Calculated properties

the reaction Al(CH2CHCH2)(C2H5)2* → Al(CH2CHCH2)(C2H5)* + C2H5* on Al/Rh-terminated RhAl(110); r²SCAN+rVV10//rev-vdW-DF2 (remark: the same calculation in rev-vdW-DF2 missed its lab check); intrinsic activation energy of the surface step, from the adsorbed reactant: 0.26 eV; ETS relative to the gas-phase reactant: -2.42 eV